Simulation summary

The neutral oxygen interstitial (O_i) in hexagonal dihafnium sulfide (space group No. 194) (24-atom supercell, Hf-rich conditions) was studied in MACE-MPA-0 (machine-learned potential), where its defect formation energy equals -5.17 eV.
A neutral Se-on-Mo antisite (next to 6 Se) in MoSeTe (space group P-6m2) (24-atom cell, from the pure elements) was studied in LDA (remark: doubtful: it includes the strain energy of another functional's geometry), where its defect formation energy equals 4.10 eV.
Within GGA-PBEsol, the neutral zirconium vacancy (VZr) in orthorhombic Hf1 N4 Ti2 Zr1 (space group No. 25) (32-atom supercell, elemental reference states) is found to have a defect formation energy of 3.98 eV.
The neutral indium vacancy (VIn) (next to 2 As and 2 P) in orthorhombic As1 In4 P2 Sb1 (space group No. 38) (32-atom supercell, elemental reference states) was studied in r2SCAN+D4 (remark: doubtful: it includes the strain energy of another functional's geometry), where its defect formation energy equals 4.12 eV.
The neutral potassium vacancy (VK) (8-fold site) in orthorhombic dipotassium monofluorophosphate (space group No. 62) (28-atom supercell, elemental reference states) was studied in AM05, where its defect formation energy equals 4.87 eV.
Within GGA-PBEsol, the neutral hydrogen interstitial (H_i) in trigonal C3 Hf1 Nb1 Ta1 (space group No. 156) (24-atom supercell, elemental reference states) is found to have a defect formation energy of 1.40 eV.
Within rSCAN, the neutral carbon vacancy (VC) (next to 6 Zr) in cubic ordered Zr0.75Ti0.25C (space group No. 221) (32-atom supercell, elemental reference states) (remark: doubtful: it includes the strain energy of another functional's geometry) is found to have a defect formation energy of 1.46 eV.
Within PW91, a neutral selenium interstitial (Se_i) in tetragonal Cd1 Cu2 Se4 Si1 (space group No. 82) (32-atom supercell, elemental reference states) (remark: doubtful: it includes the strain energy of another functional's geometry) is found to have a defect formation energy of 2.37 eV.
A neutral arsenic interstitial (As_i) in rhombohedral As2 Ga6 In1 Sb5 (space group No. 160) (42-atom supercell, elemental reference states) was studied in GGA-PBEsol, where its defect formation energy equals 1.91 eV.
A neutral aluminum interstitial (Al_i) in aluminum nitride (Al-rich chemical potentials, 36 atoms per supercell, biaxial ε∥ = +1% in (0001)) was studied in MACE-MPA-0 (machine-learned potential), where its defect formation energy equals 7.05 eV.
Within r²SCAN, the neutral germanium vacancy (VGe) (site 3 of 4) in monoclinic ordered GeS0.25Te0.75 (space group No. 6) (32-atom supercell, elemental reference states) is found to have a defect formation energy of 0.42 eV.
A neutral As vacancy (site 1 of 7) in Ga3Al4As7 (space group Cm) (42-atom cell, from the pure elements) was studied in GGA-PBE, where its defect formation energy equals 3.76 eV.
A neutral Cu interstitial in Pb6SiO8 (space group P63mc) (30-atom cell, from the pure elements) was studied in GGA-PBEsol, where its defect formation energy equals 1.55 eV.
The neutral indium vacancy (VIn) (next to 8 In and 4 La) in tetragonal In6 La1 Li1 (space group No. 123) (32-atom supercell, elemental reference states) was studied in MACE-MPA-0 (machine-learned potential), where its defect formation energy equals 0.85 eV.
Within MACE-MPA-0+D3(BJ) (machine-learned potential), a neutral Cu interstitial in TeO2 (space group P43212) (24-atom cell, O-rich) is found to have a defect formation energy of 1.75 eV.
Within r²SCAN, a neutral Li interstitial in Ba2LaTaO6 (space group R-3) (30-atom cell, from the pure elements) is found to have a defect formation energy of 1.92 eV.